Computed values

| crystal | system | functional | remark | result |
|---|---|---|---|---|
| amorphous InGaZnO4 | Zn atom (neighbours O at 1.86, 1.88 and 1.91 Å; nearest metal Zn at 2.74 Å; 2.52 Å from the defect) at an O vacancy (charge +2; the missing O was bonded to 1 In, 1 Ga and 2 Zn; nearest metals Zn at 1.9 Å, Ga at 2.1 Å, Zn at 2.5 Å, In at 3.0 Å and Ga at 3.1 Å) | DFT-r2SCAN | such values missed their lab check; a learned potential made the glass | quadrupole coupling C_Q of ⁶⁷Zn 55.6 MHz; field-gradient asymmetry η 0.29 |
| gas-phase dissociative ionization e⁻ + BH(OtBu) → BH + OtBu⁺ (rearranged) + 2 e⁻ | - | r²SCAN-D4//ωB97X-D3(BJ) | not checked against measurements | thermochemical threshold energy at 0 K 11.41 eV |
| Si | complex of a C interstitial defect and a H interstitial defect (C_{i}–H_{i}), charge -1, C1 symmetry, local vibrational mode: the 3rd highest of 6, a bend or wag of H across its bond to C | DFT-r2SCAN | - | harmonic wavenumber 948 cm-1; harmonic wavenumber (64-site cell, one k-point) 936 cm-1; harmonic wavenumber (¹³C in place of ¹²C at the defect's C) 946 cm-1 |
| Al(CH3)2Cl adsorbed on Al/Ni-terminated NiAl(110) | - | rev-vdW-DF2 | - | zero-point energy change on adsorption 0.01 eV; net Bader charge on the adsorbate -0.17 e; work function change on adsorption (one adsorbate per 0.94 nm²) 0.13 eV; highest harmonic wavenumber of the adsorbate 2993 cm-1 |
| NF3 adsorbed on hydroxylated monoclinic ZrO2(-111) with 4.5 × 10¹⁴ bridging OH per cm² | intact molecule, surface coverage 0.75 nm^-2 | r²SCAN+rVV10 | at best metastable, as a reacted form is lower in r2SCAN+rVV10 | deformation energy of the surface 0.01 eV; deformation energy of the adsorbate 0.01 eV; interaction energy of the deformed adsorbate and surface -0.48 eV; nonlocal dispersion term of the adsorption energy -0.22 eV; zero-point energy change on adsorption 0.03 eV; highest harmonic wavenumber of the adsorbate 1062 cm-1 |
| dissociative electron attachment to gas-phase CF2BrCF2Br yielding F⁻ and CF2BrCFBr | parent molecule: 1,2-dibromotetrafluoroethane | ωB97M-V//ωB97X-D3(BJ) | not checked against measurements | thermochemical threshold energy at 0 K 1.58 eV |
| gaseous BH3(OH2) | name: aquatrihydridoboron | ωB97X-D3(BJ) | - | zero-point energy 1.512 eV; lowest harmonic wavenumber 166 cm-1; highest harmonic wavenumber 3900 cm-1 |
| amorphous InGaO_x (In/Ga = 3/1) | O atom (bonded to 4 In; to 3 In without the defect; 3.94 Å from the defect) at an O vacancy holding one H (charge +1; as H on metal; the missing O was bonded to 4 In; nearest metals In at 2.1 Å, In at 2.2 Å, In at 2.3 Å, In at 3.0 Å and Ga at 3.3 Å) | HSE06 on r²SCAN geometries | such values missed their lab check; a learned potential made the glass | quadrupole coupling C_Q of ¹⁷O 3.40 MHz |